Formula, Symmetry, Theory, Result
IrZnIn4, I4/mcm, r²SCAN, occupation n_5p per In atom 2.1; band center ε_5p − EF of occupied In states -3.56 eV
lanthanum molybdenum oxide (La2MoO5), P4/m, r2SCAN+U, occupation n_5d per La atom 1.1; band center ε_5d − E_VBM of occupied La states -3.90 eV; occupation n_4f per La atom 0.2; band center ε_4f − E_VBM of occupied La states -2.92 eV; occupation n_4d per Mo atom 3.8; band center ε_4d − E_VBM of occupied Mo states -4.12 eV
intermetallic ZrPtSn, F-43m, r²SCAN, bandgap pressure coefficient αP 10.0 meV/GPa; calculated hydrostatic deformation potential of the gap (dE_g/dlnV) -1.46 eV; calculated slope of the minimum direct gap vs. ln(V/V0) -1.02 eV; B 146 GPa
strontium iron tungsten oxide (Sr3Fe2WO9), C2/m, HSE06, largest magnitude of the magnetisation integrated over one Fe-centred atomic sphere 3.96 μB
NiB (nickel monoboride), P212121, r²SCAN, ρλ figure of merit along the worst transport axis 17.7 ×10⁻¹⁶ Ω m²
intermetallic Mg4Cu2Ga3, C2/m, r²SCAN, mean net atomic charge of Mg from Bader analysis 1.48 e; mean net atomic charge of Cu from Bader analysis -1.29 e; mean net atomic charge of Ga from Bader analysis -1.12 e
CsK2CuS2, Pnnm, r2SCAN+SOC, valence-band spin splitting Δv 0.00 meV; α (VB spin splitting) 0.00 eV Å; CB spin splitting 0.00 meV; conduction-band spin-splitting coefficient α 0.00 eV Å
RbCr3O8, C2/m, r2SCAN+U, shear modulus of elasticity 20.4 GPa; E 50.4 GPa; Poisson's ratio ν 0.24; mass density 3.28 g/cc; B 24.8 GPa; universal anisotropy factor AU 1.7
intermetallic Co2Ni3Rh, C2/m, r²SCAN, atomic volume 11.3 Å³/atom
CaLa4Zn5, P4/mmm, r²SCAN, atomic volume 26.1 Å³/atom
Mg4Pt2InGa, P-6m2, r²SCAN, wavelength at the reflectance minimum 400 nm; reflectance at the dip 41 %
intermetallic SrAgIn2, Cmcm, r²SCAN, incompressibility 48 GPa